Computed values

Q: What does DFT (PBEsol) give for orthorhombic Si2As2O [Cmc2_1] (on the lattice of Si2P2O)?
A: The harmonic mean of the directional hole effective masses is 0.423 m_0.

Q: What does WC give for a 2D form of PbSeO3?
A: The harmonic mean of the directional hole effective masses is 0.840 m_0.

Task: estimate the DFT (PBE) result for α-Zn3P2 [P4_2/nmc] (+0.8% biaxial strain in the (001) plane) (remark: doubtful: the gap is so narrow that the bands may be inverted).
Answer: harmonic mean of the directional hole effective masses 0.189 m_0

Q: What does DFT (PBEsol) give for Sc2MgO4 [R3m]?
A: The harmonic mean of the directional hole effective masses is 0.992 m_0.

Q: What does AM05 give for monoclinic TiGeSiO6 [P2] (remark: doubtful)?
A: The harmonic mean of the directional hole effective masses is 2.574 m_0.

Task: estimate the r2SCAN meta-GGA result for orthorhombic TiSiO4 [Cmmm].
Answer: harmonic mean of the directional hole effective masses 1.809 m_0

Q: What does r2SCAN meta-GGA give for trigonal lanthanum bismuth aluminum oxide (LaBiAl2O6) [P-3m1] (on the lattice of LaYAl2O6)?
A: The harmonic mean of the directional hole effective masses is 1.998 m_0.

Task: estimate the DFT (PBE) result for rhombohedral cadmium zinc tin oxide (CdZnSn2O6) [R3] (+1.2% shear strain between [0001] and [11-20]) (remark: doubtful).
Answer: harmonic mean of the directional hole effective masses 2.546 m_0

Task: estimate the MS2 result for orthorhombic Cs2Sn2Cl3Br3 [Pmm2].
Answer: harmonic mean of the directional hole effective masses 0.122 m_0

Q: What does r2SCAN meta-GGA give for Y2TaNbO8 [P2]?
A: The harmonic mean of the directional hole effective masses is 1.822 m_0.

Task: estimate the DFT (PBEsol) result for cubic zirconium tin nitride (ZrSn5N8) [F-43m] (remark: doubtful).
Answer: harmonic mean of the directional hole effective masses 0.895 m_0

Q: What does DFT (PBEsol) give for Hf3Si3N8 [R-3m]?
A: The harmonic mean of the directional hole effective masses is 0.661 m_0.

Task: estimate the PW91 result for a 2D form of Bi2Te2S (+1.2% uniaxial strain along a shortest lattice vector).
Answer: harmonic mean of the directional hole effective masses 0.331 m_0

Q: What does DFT-LDA give for rhombohedral Mg2PI [R3m] (remark: doubtful)?
A: The harmonic mean of the directional hole effective masses is 0.413 m_0.

Task: estimate the GLLB-SC result for cubic Zr3SiO8 [P-43m] (remark: doubtful).
Answer: harmonic mean of the directional hole effective masses 2.888 m_0

Q: What does DFT (PBEsol) give for tetragonal hafnium zirconium oxide (HfZr3O8) [P-4m2] (+3.6% shear strain between [110] and [001]) (remark: doubtful)?
A: The harmonic mean of the directional hole effective masses is 1.652 m_0.

Q: What does DFT (PBE) give for rhombohedral zinc tin oxide (ZnSnO3) [R3c] (-2.4% biaxial strain in the (0001) plane)?
A: The harmonic mean of the directional hole effective masses is 1.773 m_0, the elastic strain energy is 14.51 meV atom⁻¹ and the mean in-plane stress (negative in compression) is -8.146 GPa.

Q: What does DFT (PBE) give for Cs2LiLuCl6 [R-3m] (+1.2% uniaxial strain along [11-20])?
A: The harmonic mean of the directional hole effective masses is 1.605 m_0.

Q: What does r2SCAN meta-GGA give for monoclinic gallium aluminum arsenide (Ga5AlAs6) [Cm] (-0.5% biaxial strain in the (001) plane)?
A: The harmonic mean of the directional hole effective masses is 0.174 m_0, the elastic strain energy is 0.575 meV atom⁻¹ and the mean in-plane stress (negative in compression) is -0.739 GPa.

Q: What does GLLB-SC give for orthorhombic tin lead oxide (SnPbO3) [Amm2] (-3.6% biaxial strain in the (001) plane, other dimensions held)?
A: The harmonic mean of the directional hole effective masses is 0.698 m_0.

Task: estimate the GLLB-SC result for orthorhombic BAl3As4 [Amm2].
Answer: harmonic mean of the directional hole effective masses 0.222 m_0

Task: estimate the DFT (PBEsol) result for monoclinic SnSi5C6 [Cm].
Answer: harmonic mean of the directional hole effective masses 0.517 m_0

Q: What does DFT (PBEsol) give for cubic BaMgHfTiO6 [F-43m] (remark: doubtful)?
A: The harmonic mean of the directional hole effective masses is 1.299 m_0.

Q: What does DFT (PBEsol) give for rhombohedral Mg4SSeTe2 [R3m]?
A: The harmonic mean of the directional hole effective masses is 0.475 m_0.

Task: estimate the rev-vdW-DF2 result for monoclinic Mg2SnGeO4 [Cm] (remark: doubtful).
Answer: harmonic mean of the directional hole effective masses 1.274 m_0

Q: What does DFT (PBEsol) give for zinc oxide (ZnO) (on the lattice of MgO)?
A: The harmonic mean of the directional hole effective masses is 0.409 m_0.
In the lab, unstrained ZnO (wurtzite, P63mc) shows a hole mass of 0.59 m_e (single value).

Q: What does RPBE give for In3GaO6 [R3] (+1.5% biaxial strain in the (0001) plane)?
A: The harmonic mean of the directional hole effective masses is 2.660 m_0.

Task: estimate the DFT (PBEsol) result for orthorhombic barium strontium titanium oxide (BaSrTi2O6) [Amm2] (at 4 GPa) (remark: doubtful).
Answer: harmonic mean of the directional hole effective masses 1.135 m_0

Task: estimate the DFT (PBE) result for tetragonal cesium scandium niobium oxide (CsScNb2O7) [P4/mmm].
Answer: harmonic mean of the directional hole effective masses 1.355 m_0

Task: estimate the DFT-LDA result for hexagonal W2SeTe3 [P-6m2] (P3m1 order with 0% unlike pairs).
Answer: harmonic mean of the directional hole effective masses 0.509 m_0

Q: What does revPBE give for rhombohedral nickel oxide (NiO) [R-3m] (-1.2% uniaxial strain along [0001])?
A: The harmonic mean of the directional hole effective masses is 1.082 m_0 and the largest on-site spin moment is 1.341 μ_B.
As measured, unstrained NiO (NaCl type, rhombohedrally distorted, R-3m) has an ordered moment of 1.8 μB (for Ni). As measured, unstrained NiO (rocksalt, Fm-3m) has a hole mass of 6 m_e.

Q: What does DFT (PBE) give for rhombohedral Mg2TiSiO6 [R3] (remark: doubtful)?
A: The harmonic mean of the directional hole effective masses is 1.772 m_0.